DFT results

compound	symmetry	system	method	remark	result	lab value
orthorhombic ordered W₀.₅Mo₀.₅N	Pmm2, no. 25	+4.5% isotropic strain within the (010) plane	PET-OMat-S (machine-learned potential)	-	V/N 11 Å3/atom	-
strontiofluorite (strontium fluoride)	-	-2% isotropic strain within the (110) plane	PET-OMat-S (machine-learned potential)	without LO-TO splitting	highest optical phonon frequency at Γ 291 1/cm	unstrained SrF2 (fluorite, Fm-3m): highest zone-centre phonon 383 cm⁻¹ (300 K)
ScC2	P6/mmm	-	r²SCAN	-	theoretical bandgap energy 0.0 eV	-
IrMoNi2Si4	Pm	-	PET-OMat-S (machine-learned potential)	-	G_Hill 63.67 GPa; E_VRH 170.3 GPa	-